Calculated properties

Q: What does DFT (r2SCAN) give for the (10-10) surface of LiCdSb (space group P63mc)?
A: The E_surf is 0.4 J/m^2.

Task: estimate the DFT (r2SCAN) result for a (20-1)-oriented Bi2O5S surface (space group P1).
Answer: E_surf 0.4 J/m^2

Task: estimate the DFT (r2SCAN) result for a (10-12)-oriented 19H-carborundum surface (remark: may be polar).
Answer: E_surf 3.5 J/m^2
Experiment gives SiC (phase not stated) a mean surface energy of 2.8 J/m² (ceramic).

Q: What does DFT (r2SCAN) give for a (11-20)-oriented HgNaSb surface (space group P63mc)?
A: The E_surf is 0.4 J/m^2.

Task: estimate the DFT (r2SCAN) result for the (100) surface of half-Heusler TiNiSn (space group F-43m) (no spin).
Answer: E_surf 2.0 J/m^2

Task: estimate the DFT (r2SCAN) result for a (311)-oriented full-Heusler InTiNi2 surface (no spin).
Answer: E_surf 2.0 J/m^2

Task: estimate the r2SCAN+rVV10 result for a (001)-oriented InAsS surface (space group Pnma).
Answer: E_surf 0.2 J/m^2

Q: What does r2SCAN+rVV10 give for a (201)-oriented SnNiTm surface (space group Pnma) (no spin)?
A: The E_surf is 1.6 J/m^2.

Task: estimate the DFT (r2SCAN) result for a (111)-oriented Ga4Cr surface (space group Im-3m) (no spin).
Answer: E_surf 1.7 J/m^2

Q: What does DFT (r2SCAN) give for a (331)-oriented ZnNiDy4 surface (space group F-43m) (no spin)?
A: The E_surf is 1.2 J/m^2.

Q: What does DFT (r2SCAN) give for a (100)-oriented cesium tetrathioarsenate surface (space group I-43m) (remark: perhaps lowered by a distortion)?
A: The E_surf is 0.2 J/m^2.

Q: What does DFT (r2SCAN) give for a (10-10)-oriented Pd12Y2Ge7 surface (space group P-3)?
A: The E_surf is 1.3 J/m^2.